Calculated properties

When Ni3Zn3Sn2 (Pmm2) (-2% uniaxial strain along [001]) is calculated with PBE, the average volume per atom is 15 Å3/atom.

When PtCoO2 delafossite (at 4.5 GPa) is calculated with PBEsol, the average volume per atom is 10 Å3/atom.

We ran PET-MAD-S 1.6+D3(BJ) (machine-learned potential) on monoclinic Cd6S3Se2Te (Cm) (-0.8% uniaxial strain parallel to [010]) and found that its average volume per atom is 27 Å3/atom.

When monoclinic Hf2Zr5CN6 (Cm) (+2.4% biaxial strain parallel to (001)) is calculated with PET-OMat-S (machine-learned potential), the average volume per atom is 13 Å3/atom.

We ran r2SCAN on Ag2CdGeS4 (Pmn21) and found that its average volume per atom is 23 Å3/atom.

We ran PBE on HfSnTe4 (I-4) (-1.2% biaxial strain in the (001) plane) and found that its average volume per atom is 40 Å3/atom.

When trigonal Mg3S2Se (P3m1) is calculated with PET-MAD-S 1.6 (machine-learned potential), the average volume per atom is 24 Å3/atom.

We ran LDA on CdI2-type hafnium disulfide (-1% biaxial strain parallel to (0001)) and found that its average volume per atom is 20 Å3/atom.

We ran MACE-MPA-0 (machine-learned potential) on monoclinic YSc2GaN4 (C2/m) (-3.6% uniaxial strain parallel to [001]) and found that its average volume per atom is 12 Å3/atom.

We ran r2SCAN on orthorhombic TiTaNbRu3 (Pmm2) (at 4 GPa) and found that its average volume per atom is 15 Å3/atom.

We ran PBE on trigonal Cd2AsCl (P3m1) (+1% biaxial strain parallel to (0001)) and found that its average volume per atom is 31 Å3/atom.

We ran SevenNet-l3i5 (machine-learned potential) on MoCr3 (Cmmm) (+1% uniaxial strain along [010]) and found that its average volume per atom is 13 Å3/atom.